Computed values

DD-RSH-CAM run on 3C-SiC, Fe dopant on a Si site finished: shortest Fe–C bond length, q = +2 = 1.99 angstrom, displacement of Fe from the lattice site in charge state +2 = 0.01 angstrom, shortest Fe–C bond length, q = +1 = 1.95 angstrom, displacement of Fe from the lattice site in charge state +1 = 0.03 angstrom, shortest Fe–C bond length, q = 0 = 1.99 angstrom, displacement of Fe from the lattice site in charge state 0 = 0.01 angstrom